Simulation summary

With vdW-DF-cx, we obtain for Mg2RuSn (No. 194) (at the lattice parameters of Mg2RuGa) a calculated E_gap of 0.0 eV.

With GW (G0W0 from r2SCAN), we obtain for CdZn2PBr3 (No. 6) a calculated E_gap of 3.1 eV.

Calculations on BaAlZn2 (No. 225) with DFT (LDA) yield a calculated E_gap of 0.0 eV.

With AK13, we obtain for AgZnInSe3 (Cm) (on the lattice of AgCdInSe3) a calculated E_gap of 0.9 eV.

Calculations on SrPbHf2O6 (No. 44) (uniaxial strain ε = -1% along [001]) with DFT-HSE06 yield a calculated E_gap of 4.7 eV.

Calculations on Mn2NiPt9 (No. 164) ((0001) biaxial strain, ε = +2.4%) with AM05 yield a calculated E_gap of 0.0 eV.

Calculations on La3ZnGa2 (No. 123) with DFT-HSE06 yield a calculated E_gap of 0.0 eV.

Calculations on InAl4Sb5 (No. 8) with DFT-r2SCAN yield a calculated E_gap of 1.4 eV.